HSE06 predicts that a sheet of ZrSnSe4 (+3% biaxial strain in its plane) has an electron affinity (EA) of 6.32 eV.
r2SCAN predicts that ordered Hf₀.₅Ti₀.₅NbSi₂ (Pm, #6) (under biaxial strain of -1.5% in the (100) plane) has a largest Nb–ligand distance in the first coordination shell of 2.804 Å and an εzz (z normal to the (100) plane) of 0.928 %.
PBE predicts that ordered BaZr₀.₅Ti₀.₅O₃ (P4/mmm, #123) (-1.6% strain applied along the [001] axis) has a strain energy Es of 2.905 meV atom⁻¹ and an applied uniaxial stress (σ > 0 for tension) of -4.137 GPa.
RPBE gives a 2D form of Zn₂PBr a minimum optical phonon frequency ω_min at the Γ point (imaginary modes negative) of 52.93 cm-1.
PBE gives TaMoCo6 (P-6m2) a mean density of states in a window of roughly ±0.2 eV centred on EF of 1.030 states/eV per atom.
LDA predicts that NaBiS₂ (I4₁/amd, #141) (+2.4% strain along [100], no Poisson relaxation) has a strain energy Es of 5.547 meV atom⁻¹ and an applied uniaxial stress (σ > 0 for tension) of 3.321 GPa.
PBEsol predicts that Ba₂HfO₄ (I4/mmm, #139) (remark: doubtful) has a mass density of 7.494 g/cm³, an a of 4.139 Å and an average nearest-neighbor distance at the 6-coordinate Hf site of 2.077 Å.
PBEsol predicts that ordered Hf₀.₅Zr₀.₅N (P4/mmm, #123) (under biaxial strain of -0.8% in the (001) plane) has an a of 3.173 Å, a unit-cell edge length c of 4.535 Å, a mass density of 10.83 g/cm³, a nearest-neighbor distance averaged over all atoms of 2.244 Å, a minimum distance from N to its nearest neighbors of 2.244 Å and a largest N–ligand distance in the first coordination shell of 2.267 Å.
PBE gives ordered VTa₀.₅Nb₀.₅O₄ (C222, #21) a computed band gap of 0.00 eV.
r2SCAN gives Ga₇P₄As₃ (R3, #146) (under biaxial strain of +1% in the (0001) plane) a computed smallest valence-to-conduction band gap at the same k-point of 1.636 eV.
PBEsol predicts that dyscrasite (Ag₃Sb) (Pmm2, #25) has a bulk elastic modulus of 95 GPa.
PBEsol gives ordered Ta₀.₅Nb₀.₅Co₂ (R-3m, #166) (-3% strain applied along the [1-100] axis) a unit-cell edge length c of 23.16 Å, a mass density of 11.73 g/cm³, a nearest-neighbor distance averaged over all atoms of 2.427 Å, a minimum distance from Ta to its nearest neighbors of 2.661 Å, a largest Ta–ligand distance in the first coordination shell of 2.892 Å and an average transverse strain of 0.879 %.
PBEsol predicts that Co₃Sn₃Si (Cm, #8) has a ΔHf of -0.18 eV/atom.
PBEsol predicts that MgF₂ (P6₃/mmc, #194) has a G_VRH of 27.89 GPa, an E_VRH of 74.56 GPa, a single-crystal elastic constant C11 of 94.40 GPa, a single-crystal elastic constant C12 of 72.53 GPa and a single-crystal elastic constant C13 of 16.06 GPa. When MgF2 (P42/mnm) is measured, the shear modulus is 54.7 GPa. When MgF2 (tetragonal, P42/mnm) is measured, the Young's modulus is 138.5 GPa.
PET-OMat-S (machine-learned potential) predicts that HfMo (Pm-3m, #221) (remark: without LO-TO splitting) has a top zone-centre optical mode of 170 cm-1.
GFN1-xTB (tight binding) predicts that ordered In₀.₅Ga₀.₅P (Cm, #8) (+1.5% strain applied along the [100] axis) has a strain energy Es of 1.470 meV atom⁻¹ and an applied uniaxial stress (σ > 0 for tension) of 1.314 GPa.